- SmYGeBr2 in P3m1: r2SCAN+rVV10 electron mass m* in the basal (ab) plane 0.23 m₀, electron effective mass along [001] 1.1 m₀
- tetragonal NiAl2 in I4/mmm: r2SCAN shear modulus 77.7 GPa, Young modulus 193 GPa, Poisson's ratio (μ) 0.24, ρ 4.19 g/cm³, bulk modulus of elasticity 124 GPa, elastic anisotropy (universal index) 0.05
- rhombohedral BaPd(PO4)2 in R-3: r2SCAN electron effective mass for density of states calculations 20 m₀, effective density of states for electrons at T = 300 K 2.3e+21 cm^-3, energy of the next conduction band above the lowest one 0.00 eV, hole effective mass mp* 9.7 m₀, mh* (DOS) 23 m₀, hole effective density of states (Nv) at 300 K 2.7e+21 cm^-3
- γ-trititanium pentoxide: r2SCAN+U θCW 55 K